Compound	Space group	System	Method	Remark	Result
m-hafnia	-	Lu_Hf–Ta_Hf center, charge -1, spin 1/2, about C1 symmetry, nucleus: Hf with 7 O at 2.01 to 2.27 Å, 3.39 Å from the atom with the most spin	DD-PBE0 on HSE06 geometries	hardly checked against measurements for such a metal; the isotropic part lacks core polarization	isotropic component of the ¹⁷⁷Hf hyperfine tensor 4.64 MHz; ¹⁷⁷Hf anisotropic hyperfine parameter b (A∥ = a + 2b) 0.60 MHz
bare Al(111)	-	reaction SiH2Cl2 → SiH2Cl* + Cl* (dissociative adsorption), 1.10 nm² cell	r2SCAN+rVV10	-	d(Si–Cl) at the TS (bond cleaved) 2.13 Å; lower bound on the imaginary frequency of the transition state 171 cm⁻¹
amorphous In-Ga-Zn oxide (In:Ga:Zn = 1:2:1)	-	O atom (neighbours Ga at 1.85 Å (which has 4 O), Zn at 1.91 Å (4 O), In at 2.18 Å (6 O)), defect-free, quenched sample 8, 1 eV broadening, energy scale calibrated to ZnO's measured peak	r2SCAN with half a core hole	not checked against measurements; a learned potential made the glass	peak absorption cross section at the oxygen K edge (1st peak out of 3) 1.11 Mb; absolute height of the 2nd of 3 peaks in the oxygen K-edge absorption spectrum 1.27 Mb; O K-edge absorption cross section at the 3rd of 3 peaks 0.71 Mb
the second intermediate in the aqueous oxidation of the Si-Si bond of SiHF2-SiH3 (a cluster model of silicon) by H2O2 with F⁻	-	3 further explicit waters, etchant at 1 mol/L, its parts already together, multistep oxidation; at this point: adduct	ωB97M-V/SMD//B3LYP-D4	-	Wiberg bond index of the Si–Si bond to the leaving group 0.88; net atomic charge of the silicon centre from intrinsic atomic orbitals 1.32 e; IAO partial charge of the leaving silicon atom 0.28 e; Wiberg bond index of the newly formed Si–O bond 0.52
zinc-blende GeSi	F-43m	Sb on Si's site, ordered model, charge +1	HSE06 (partly with r2SCAN force constants) + T-matrix	not checked against measurements; the real, disordered material conducts heat much less well	lowest-lying phonon scattering resonance frequency, phase-shift derived, sharp or broad 2.4 THz
α-cristobalite SiO₂(101) slab bearing 4.9 single silanols (≡Si-OH) per square nanometer of surface	-	band of the bend of OH bonded to Al and Si (one mode per cell) at the reacting site before the step Al-O-H* + HfCl4 → Al-O-HfCl3* + HCl (earlier: AlMe3 monomer binds at O-H and loses Me as CH4, then H2O replaces the grafted group's Me with OH, releasing CH4 (twice)), supercell cross-section 1.6 nm²	PBEsol	such values missed their lab check in r2SCAN+rVV10	band position (harmonic approximation) 1165 cm⁻¹
the reaction Hf(NH)F2* + H* → Hf(NH)F* + HF* on Hf/N-terminated HfN(100)	-	-	harmonic transition-state theory on optB88-vdW//rev-vdW-DF2	the same calculation in rev-vdW-DF2 missed its lab check on barriers; freeing the products takes more than this barrier; a lower minimum lies just before the saddle; a reactant or product has no intact minimum	log₁₀(k_1/s⁻¹), forward step, per site with θ = 1 for each adsorbed reactant, T = 200 °C -17.7; log₁₀(k_1/s⁻¹), forward step, per site with θ = 1 for each adsorbed reactant, T = 300 °C -12.3; log₁₀(k_1/s⁻¹), forward step, per site with θ = 1 for each adsorbed reactant, T = 400 °C -8.5
aqueous [Ag(C2O4)2]³⁻	-	roughly T-shaped, singlet, ligand bound by 3 carboxyl O; ligand, in any protonation state: oxalate	ωB97M-V/SMD//B3LYP-D4 with no outer waters	-	E(HOMO) -8.742 eV; LUMO level (possibly a diffuse orbital) 0.850 eV; continuum solvation free energy ΔG_solv -1496.2 kJ mol⁻¹; μ (center-of-mass origin) 6.58 D
HfO2/SiO2 on Si(110)	-	O atom (bonded to 1 H at 1.00 Å, 1 Si at 1.70 Å and 1 Hf at 2.26 Å; bonded to the added H; at the SiO2/HfO2 interface nearest the channel's lower face) at interstitial H (charge +1; 0.2 Å into the amorphous SiO2 from the SiO2/HfO2 interface nearest the channel's lower face) in a stack	r2SCAN ΔSCF on HSE06 geometries	atoms' shifts narrowly missed their lab check; one small model of the interface	defect-induced shift in the O 1s binding energy of the same atom 1.94 eV
activated complex of the gas-phase reaction in which SiHCl₃ silylates InF₃ to yield In(SiCl₃)F₂ and HF	-	singlet-state reaction	ωB97X-D3(BJ)	-	length of the forming H–F bond 1.10 Å; Mayer bond index for the forming H-F bond 0.53
SiH(GeH₃)₂–GeH₃ + H2O (aqueous Si–Ge cleavage assisted by NH₃, SiGe cluster model)	-	with 3 extra water molecules treated explicitly, 1 mol L⁻¹ etchant, direct pathway involving no adduct	ωB97M-V/SMD//B3LYP-D4	this method missed its lab check	G_rel of the reactant complex (RC) at 25 °C, with the infinitely separated reactants set to zero 29.1 kJ mol⁻¹; Gibbs free energy ΔG of transition state 1 (where Si–O forms, Si–Ge breaks and H is transferred) relative to the reactants at infinite separation at 25 °C 79.9 kJ mol⁻¹; G(intermediate) − G(separated reactants) at 25 °C (bond broken, new group on the center) 56.5 kJ mol⁻¹; G(TS2) − G(separated reactants) for H transfer at 25 °C 70.9 kJ mol⁻¹; product-complex free energy at 25 °C, referenced to the free reactants -19.5 kJ mol⁻¹
bare Mo(110)	-	surface Mo atom (bonded to 10 Mo, and to F and C of the adsorbate; level with the adsorbate-free surface's top heavy atom; one of 2 alike) beside intact adsorbed CF2, coverage 0.89 per nm²	PBEsol ΔSCF on r2SCAN+rVV10 geometries	its lab check passed, but had no case like this; at best metastable, as a reacted form is lower	Mo 3d5/2 core-level binding energy relative to E_F (calibrated against one experimental peak) 227.83 eV; Mo 3d5/2 binding energy shift relative to the substrate peak -0.07 eV